Computed values

zinc-blende beryllium polonide, neutral polonium self-interstitial (Po$_{\mathrm{i}}$), 32 atoms per supercell by HSE06 → calculated largest gap near E$_{F}$ 0.650 eV, calculated energy gap between occupied and unoccupied states 0.000 eV, total spin moment per cell 2 μ_B, maximum site-projected spin moment 0.446 μ_B
monoclinic K$_{2}$Te$_{5}$ in C2/m, substitutional arsenic on the tellurium site (As$_{\mathrm{Te}}$) (4-fold site), 1/20 substitution by HSE06 → calculated largest gap near E$_{F}$ 0.716 eV, calculated energy gap between occupied and unoccupied states 0.000 eV
monoclinic Cd$_{2}$STe in Cm by HSE06 → calculated largest gap near E$_{F}$ 1.361 eV, calculated energy gap between occupied and unoccupied states 1.361 eV
orthorhombic calcium metagermanate perovskite, substitutional hydrogen on the oxygen site (H$_{\mathrm{O}}$) (5-fold site), with 8.33% hydrogen by r2SCAN → calculated largest gap near E$_{F}$ 2.448 eV, calculated energy gap between occupied and unoccupied states 0.000 eV
CN in Pnnm, Se substituting for N, 1 in 32 by GW (G₀W₀@r²SCAN) → calculated largest gap near E$_{F}$ 2.496 eV, calculated energy gap between occupied and unoccupied states 2.496 eV
cubic barium disilicide in P4$_{3}$32 by HSEsol → calculated largest gap near E$_{F}$ 0.310 eV, calculated energy gap between occupied and unoccupied states 0.310 eV; vs lab value: BaSi2 (orthorhombic BaSi2 type, Pnma): band gap 1.3 eV (300 K, indirect)
tetragonal palladium tetrafluoride in I4$_{1}$md by r2SCAN → calculated largest gap near E$_{F}$ 1.292 eV, calculated energy gap between occupied and unoccupied states 1.292 eV
Cd4ZnS4Se in Imm2, Ag substituting for Cd (site 4 of 4), 1 in 12 by HSE06 → calculated largest gap near E$_{F}$ 1.825 eV, calculated energy gap between occupied and unoccupied states 0.000 eV
wadsleyite (magnesium orthosilicate), substitutional iron on the magnesium site (Fe$_{\mathrm{Mg}}$) (site 2 of 3), 1/16 substitution by PBEsol (remark: doubtful) → calculated largest gap near E$_{F}$ 1.259 eV; vs lab value: undoped Mg2SiO4 (forsterite, Pnma): band gap 7.8 eV
tetragonal BaIn$_{2}$Te$_{4}$ in P4/nbm, neutral tellurium-site vacancy (V$_{\mathrm{Te}}$), 28 atoms per supercell by DD-r²SCANH → calculated largest gap near E$_{F}$ 1.607 eV, calculated energy gap between occupied and unoccupied states 1.607 eV
orthorhombic Cu$_{2}$HgSnSe$_{4}$ in Pmn2$_{1}$ by HSE06 → calculated largest gap near E$_{F}$ 0.319 eV, calculated energy gap between occupied and unoccupied states 0.319 eV; vs lab value: Cu2HgSnSe4 (stannite, I-42m): band gap 0.17 eV (300 K, direct)
monoclinic Ca$_{5}$MnSe$_{6}$ in C2/m by HSE06 → calculated largest gap near E$_{F}$ 2.833 eV, calculated energy gap between occupied and unoccupied states 2.833 eV, maximum site-projected spin moment 4.701 μ_B
Cs3As2Cl9 in P-3m1, K substituting for Cs (site 2 of 2), 16.7% K by HISS → calculated largest gap near E$_{F}$ 3.812 eV, calculated energy gap between occupied and unoccupied states 3.812 eV
monoclinic SnGe$_{2}$Si$_{3}$N$_{8}$ in Pm, neutral germanium-site vacancy (V$_{\mathrm{Ge}}$) (site 2 of 2), 28 atoms per supercell by HSE06 (remark: doubtful: the moment doesn't fit the electron count, so bands are partly filled on this k-mesh) → calculated largest gap near E$_{F}$ 1.984 eV, calculated energy gap between occupied and unoccupied states 0.000 eV, total spin moment per cell 3 μ_B, maximum site-projected spin moment 1.023 μ_B
orthorhombic RbTe in Pbam by r²SCAN+D4 → calculated largest gap near E$_{F}$ 1.164 eV, calculated energy gap between occupied and unoccupied states 1.164 eV
monoclinic PbP$_{2}$O$_{6}$ in P2$_{1}$/c, neutral hydrogen interstitial defect (H$_{\mathrm{i}}$), 72 atoms per supercell by DD-r²SCANH → calculated largest gap near E$_{F}$ 4.889 eV, calculated energy gap between occupied and unoccupied states 2.401 eV, total spin moment per cell 1 μ_B, maximum site-projected spin moment 0.252 μ_B